First-principles data

| formula | symmetry | method | result |
|---|---|---|---|
| Mn2SiO5 | Pnnm | r2SCAN+U | electron m* (∥ c) 7.5 m_e; electron effective mass along the a axis 11 m_e; b-axis electron effective mass 30 m_e |
| Ba2CaO2F2 | I4/mmm | r²SCAN | me* (∥ ab) 0.49 m_e; electron m* (∥ c) 0.60 m_e |
| η-Nb3Fe3N | Fd-3m | r²SCAN | calculated band gap 0.00 eV |
| PbCuOsO5 | C2/c | r2SCAN+U | lead 6s occupation number per atom 1.8; occupied Pb 6s band center relative to the Fermi level -6.69 eV; lead 6p occupation number per atom 0.8; occupied Pb 6p band center relative to the Fermi level -4.33 eV; copper 3d occupation number per atom 9.5; occupied Cu 3d band center relative to the Fermi level -2.37 eV |